Q: What does revPBE give for schafarzikite (FeSb2O4)?
A: The energy of formation is -1.1 eV/atom.